DFT results

Q: What does RPBE-D3//r2SCAN+rVV10 give for AlCl3 adsorption on Si(100)-2×1 with a single F on each atom of every dimer (adsorbed as the whole molecule, 0.85 per square nanometre) (remark: not checked against measurements; at best metastable, as a reacted form is lower in r2SCAN+rVV10)?
A: The E(adsorbate/surface) − E(surface) − ½E(Al<sub>2</sub>Cl<sub>6</sub>) is -0.04 eV.